Calculated properties

[HSE06 on r²SCAN+rVV10 geometries] (010) 180° DW in polar Pca21-phase Hf0.5Zr0.5O2, with the tetragonal pattern reversed and the polar layers in register, which is locally Pbca, cations ordered in planes that alternate along c, at +1% biaxial strain across the polar axis (remark: not checked against measurements): domain wall energy per unit area = 12 mJ/m²
[r²SCAN+rVV10] wurtzite Al0.083In0.917N, 180° domain wall, (11-20) wall plane, the armchair inversion boundary, one random arrangement of 240 sites (remark: not checked against measurements): domain wall energy per unit area = 269 mJ/m², mean Eb for domain wall motion by one step, wall kept flat = 222 mJ/m²
[LDA on r²SCAN+rVV10 geometries] (010) 180° DW in polar Pca21-phase Zr0.875Ti0.125O2, with the tetragonal pattern reversed and the polar layers in register, which is locally Pbca, one random arrangement of 168 sites (remark: not checked against measurements): domain wall energy per unit area = -12 mJ/m², average planar-wall motion barrier for one lattice step, O crossing the cation plane = 180 mJ/m²